Calculated properties

Sb₃SeI₇ in No. 156 | r²SCAN+rVV10 | energy above hull: 16 meV/atom | cohesive energy: 2.28 eV/atom | density: 5.21 g/cm³ | formation energy with spin-orbit coupling: -0.336 eV/atom
CoGeRuO₆ in No. 163 | r²SCAN+U | electrons per atom (filled shells, Ru 4d): 5.5 | band centre from the Fermi level (filled shells, Ru 4d): -4.52 eV | electrons per atom (filled shells, O 2p): 4.9 | band centre from the Fermi level (filled shells, O 2p): -3.50 eV
AgYPo₂ in No. 113 | r²SCAN+rVV10 | electrons per atom (filled shells, Y 4d): 1.9 | band centre from the valence band top (filled shells, Y 4d): -2.75 eV | electrons per atom (filled shells, Ag 4d): 9.9 | band centre from the valence band top (filled shells, Ag 4d): -4.24 eV | electrons per atom (filled shells, Po 6p): 4.6 | band centre from the valence band top (filled shells, Po 6p): -2.56 eV
Ag3Rh(PO4)2 in C2/m | r²SCAN+SOC | valence spin splitting: 0.00 meV | valence spin splitting coefficient α: 0.00 eV Å | conduction spin splitting: 0.00 meV | conduction spin splitting coefficient α: 0.00 eV Å
IrNiY₂ in No. 11 | r²SCAN | interband ε2 (0.5 eV): 40 | interband ε2 (0.75 eV): 24 | interband ε2 (1 eV): 28 | interband ε2 (1.25 eV): 33 | interband ε2 (1.5 eV): 32 | interband ε2 (2 eV): 25
TlRu(HF2)F4 in P1 | r²SCAN | field gradient Vzz (Tl): 5.65 ×10²¹ V/m² | field gradient's asymmetry (Tl): 0.23 | field gradient Vzz (Ru): -15.3 ×10²¹ V/m² | field gradient's asymmetry (Ru): 0.74 | quadrupole coupling size (Ru): 171 MHz | highest NQR line (Ru): 47.2 MHz
NiY₃ in No. 62 | r²SCAN | mean Bader charge (Y): 0.87 e | mean Bader charge (Ni): -2.61 e
MgPbK₂O₄ in No. 10 | r²SCAN | hole mass (at 11° from a): 1.2 m_e | hole mass (at 11° from the normal to the ab plane): 4.1 m_e | hole mass (along b): 4.1 m_e
Ir₄HfCa₂Ge₃ in No. 115 | r²SCAN | plasma frequency: 3.07 eV | rms Fermi velocity: 4.00 ×10⁵ m/s | resistivity times mean free path: 21.8 ×10⁻¹⁶ Ω m² | lowest plasma frequency: 2.06 eV | highest plasma frequency: 3.46 eV | resistivity times mean free path along best axis: 16.8 ×10⁻¹⁶ Ω m²
Sr2YUS6 in P21/c | r²SCAN+rVV10 shifted to the HSE06 gap | refractive index at 589 nm (at 8° from a): 2.48 | refractive index at 589 nm (nearly perpendicular to the ab plane): 2.50 | refractive index at 589 nm (along b): 2.51
Y₆P₅S in No. 12 | r²SCAN | interband ε2 (0.5 eV): 0.62 | interband ε2 (0.75 eV): 0.20 | interband ε2 (1 eV): 0.10 | interband ε2 (1.25 eV): 0.06 | interband ε2 (1.5 eV): 0.36 | interband ε2 (2 eV): 7.0
Zr3Mn2Ag in P4/mmm | r²SCAN | states at the Fermi level: 0.73 per eV per atom
Bi₄InPd₁₅ in No. 123 | r²SCAN | reflectance (450 nm): 64 % | reflectance (550 nm): 66 % | reflectance (633 nm): 67 % | reflectance (650 nm): 67 %
C₁₉H₁₄N₂ in No. 2 | r²SCAN+rVV10 | mean Bader basin volume (C): 10.7 Å³ | mean Bader basin volume (H): 6.4 Å³ | mean Bader basin volume (N): 19.5 Å³
ReCsH₂Br₈ in No. 12 | r²SCAN+rVV10 | resistivity times mean free path along worst axis: 465 ×10⁻¹⁶ Ω m² | spin polarisation of current: 100 %
PdAg₅F₈ in No. 82 | r²SCAN | electrons per atom (filled shells, Ag 4d): 9.8 | band centre from the valence band top (filled shells, Ag 4d): -1.66 eV | electrons per atom (filled shells, Pd 4d): 8.4 | band centre from the valence band top (filled shells, Pd 4d): -1.52 eV | electrons per atom (filled shells, F 2p): 5.6 | band centre from the valence band top (filled shells, F 2p): -4.13 eV
TiCrLi₂O₄ in No. 62 | HSE | sizes of the largest moments within atomic spheres (Cr): 2.41 μB | sizes of the largest moments within atomic spheres (Ti): 0.66 μB
LaCoNi2 in R-3m | r²SCAN | interband ε2 (3 eV): 14 | interband ε2 (5 eV): 5.6
BiAu₇Ba₂ in No. 115 | r²SCAN | nearest neighbours (Au–Au): 2.66 Å | nearest neighbours (Au–Bi): 2.92 Å | nearest neighbours (Ba–Au): 3.43 Å
RbLiZrS3 in P21/m | r²SCAN+SOC | valence spin splitting: 0.00 meV | valence spin splitting coefficient α: 0.00 eV Å | conduction spin splitting: 0.00 meV | conduction spin splitting coefficient α: 0.00 eV Å
Ga₂PdLa₂ in No. 12 | r²SCAN | unscreened plasma energy of free electrons: 2.55 eV | least unscreened plasma energy over polarisations: 1.81 eV | lowest plasmon: 12.47 eV | plasmonic quality −ε1/ε2 at 633 nm: 0.20 | sunlight absorbed by an opaque piece: 43 % | daylight through a 10 nm film: 33 %
Tb(HCO2)3 in R3m | r²SCAN | field gradient Vzz (H): 2.38 ×10²¹ V/m² | field gradient's asymmetry (H): 0.06 | quadrupole coupling size (H): 0.165 MHz | highest NQR line (H): 0.126 MHz | field gradient Vzz (C): 4.53 ×10²¹ V/m² | field gradient's asymmetry (C): 0.66
inverse perovskite InSc₃C | r²SCAN | bulk modulus: 104 GPa
ZrHf₃N₄ in No. 194 | r²SCAN | shear modulus: 174 GPa | Young's modulus: 430 GPa | Poisson ratio: 0.24 | density: 12.1 g/cm³ | hydrostatic bulk modulus: 272 GPa | universal anisotropy index: 0.03
Al₈Fe₂Eu in No. 55 | r²SCAN | elastic constant (C11): 187 GPa | elastic constant (C12): 45.4 GPa | elastic constant (C13): 41.5 GPa | elastic constant (C22): 174 GPa | elastic constant (C23): 53.9 GPa | elastic constant (C33): 179 GPa
MgZn2TeO6 in C2/c | r²SCAN | formation energy: -1.68 eV/atom
NbTaCrO₆ in No. 102 | r²SCAN+U | net magnetic moment: 0.00 μB/atom
HfSc₄As₅ in No. 71 | r²SCAN | states at the Fermi level per eV per atom of its element (Sc 3d): 0.25 | states at the Fermi level per eV per atom of its element (Hf 5d): 0.50 | states at the Fermi level per eV per atom of its element (As 4s): 0.002 | states at the Fermi level per eV per atom of its element (As 4p): 0.076
Hf4AlGe in I422 | r²SCAN | electrons per atom (filled shells, Ge 4p): 3.1 | band centre from the Fermi level (filled shells, Ge 4p): -3.08 eV
CrGaO₃ in No. 15 | r²SCAN+U shifted to the HSE06 gap | refractive index at 589 nm (perpendicular to the bc plane): 1.97 | refractive index at 589 nm (along b): 2.03 | refractive index at 589 nm (along c): 2.04
Ag₃Cu₂Pd₃ in No. 71 | r²SCAN | unscreened plasma energy of free electrons: 5.83 eV | least unscreened plasma energy over polarisations: 5.13 eV | plasmonic quality −ε1/ε2 at 633 nm: 0.51 | sunlight absorbed by an opaque piece: 34 % | daylight through a 10 nm film: 31 % | width of hyperbolic range: 0.00 eV
Zr8ZnC4 in I4/m | r²SCAN | states at the Fermi level: 0.57 per eV per atom